| Formula | Case | Functional | Remark | Result |
|---|---|---|---|---|
| amorphous GeSe2 | one N2 molecule, at one cell's bottleneck, in a ring of 10 Ge and 10 Se atoms, centred 2.47 Å from the nearest atom of the undisturbed glass, closest contact N to Se 2.96 Å | r²SCAN on r²SCAN+rVV10 geometries | not checked against measurements; a learned potential made the glass; the top is approximate, as no saddle converged | Ea for permeation (highest transition state on the easiest route through the glass vs. the free gas) 0.68 eV; ETS − E_min for diffusion (TS: highest point of the easiest path through the glass, min: lowest-energy site) 0.65 eV |
| amorphous ZrSiO4 | one Ar atom | r²SCAN+rVV10 | not checked against measurements; a learned potential made the glass | permeation energy barrier ΔE_perm (top of the easiest pathway through the glass, with the free gas as zero), median value for 5 cells 2.58 eV; ZPE-corrected Ea for permeation (energy maximum on the lowest-barrier route through the amorphous solid, relative to the free gaseous permeant, median of 5 cells) 2.61 eV; migration barrier from the lowest-energy site to the highest saddle point on the most favorable path through the glass, median across 5 simulation cells 2.33 eV; diffusion activation barrier ED with zero-point vibrational energy (deepest well to the highest point on the easiest path through the amorphous matrix, median for 5 cells) 2.33 eV |
| normal-density amorphous SiO2 generated by bond switching | one NO molecule | r²SCAN+rVV10 | not checked against measurements; the glass is a bond-switching model; the search can miss sites where the gas takes an electron or reacts; in some cells one of the path's saddles is unconfirmed, so the barrier may be too low | permeation energy barrier ΔE_perm (top of the easiest pathway through the glass, with the free gas as zero), median value for 5 cells 0.37 eV; ZPE-corrected Ea for permeation (energy maximum on the lowest-barrier route through the amorphous solid, relative to the free gaseous permeant, median of 5 cells) 0.42 eV; migration barrier from the lowest-energy site to the highest saddle point on the most favorable path through the glass, median across 5 simulation cells 0.73 eV; diffusion activation barrier ED with zero-point vibrational energy (deepest well to the highest point on the easiest path through the amorphous matrix, median for 5 cells) 0.75 eV |